Q: What does LDA+U give for Ag1 F6 Tl1 V1 (space group F-43m)?
A: The magnetic moment per atom is 0.1 μB/atom.

Task: estimate the SCAN result for FePdF6 (space group R-3).
Answer: magnetic moment per atom 0.8 μB/atom

Task: estimate the EAM (force field) result for Co1 Fe4 Ni3 (space group R3m).
Answer: elastic modulus C44 43.52 GPa, Poisson's ratio from the Hill-averaged bulk and shear moduli 0.348, longitudinal wave velocity of the polycrystalline aggregate 4.981 km/s, transverse sound velocity vt of the polycrystalline aggregate 2.404 km/s and Debye characteristic temperature from elastic data 358.8 K

Q: What does HISS give for Hf1 Mo2 N2 V1 (space group Amm2) (in the TiVMo2N2 lattice)?
A: The calculated bandgap energy is 0.0 eV.